Crystal  Symmetry  System  Functional  Remark  Result
Mo3S5Te  Cm  two-dimensional (2D) nanosheet, 1 layer  MACE-MPA-0+D3(BJ) (machine-learned potential)  -  energy of cleavage 0.50 J m⁻²
Zn4Al  R-3m  -  HSEsol  -  density of states within about 0.2 eV of the Fermi energy 0.255 states/eV per atom
La3AlTl3Sn2  Cm  -  DFT-r2SCAN  -  ρ 8.033 g/cm3; average distance from each atom to its closest neighbor 2.978 Å; a 12.39 Å; unit-cell edge length b 4.702 Å; lattice constant c 9.367 Å; interaxial angle β in the conventional cell 101.3 deg
Mg2Cd3S3Se2  Cm  N substituting for S (N_{S}) (next to 1 Cd and 3 Mg), 1 in 9  DFT-HSE06  doubtful: the run may have ended in a false, metastable or unconverged electronic or spin state  theoretical largest spacing between adjacent energy levels near the Fermi level 2.101 eV; total magnetic moment per cell 0.000 μ_B; maximum local spin moment 0.056 μ_B